## amorphous HfO2 with 6.7 OH per nm², surface O atom (bonded to 2 H and Hf; donating an H bond to O; 1.1 Å below the adsorbate-free surface's top heavy atom) beside intact adsorbed NbCl5, coverage 0.84 per nm²
r²SCAN on r²SCAN+rVV10 geometries results
remark: one small patch, and a learned potential made the glass; a bond of the surface opens
Bader effective charge of oxygen in the ground state: -1.32 e
Bader charge on O in the core-hole state, including the charge of the hole: -0.82 e

## bare TiN(100) surface, O atom (bonded to S, and to Ti of the surface) of intact adsorbed SOCl2, coverage 0.86 × 10¹⁴ cm⁻²
r²SCAN on r²SCAN+rVV10 geometries results
remark: partly dissociated, with a bond stretched by over 18%; at best metastable, as a reacted form is lower
Bader effective charge of oxygen in the ground state: -1.22 e
Bader charge on O in the core-hole state, including the charge of the hole: -0.78 e
Bader electrons gained by the adsorbate upon core-hole creation (overestimates the charge transfer): 0.72